First-principles data

amorphous InGaZnO4 of low density (5.53 g/cm³), Zn atom (bonded to 4 O at 1.89 to 2.10 Å), defect-free, quenched sample 7 | LAK on r²SCAN geometries (remark: such values missed their lab check; a learned potential made the glass) | nuclear quadrupole coupling constant C_Q of ⁶⁷Zn: -19.5 MHz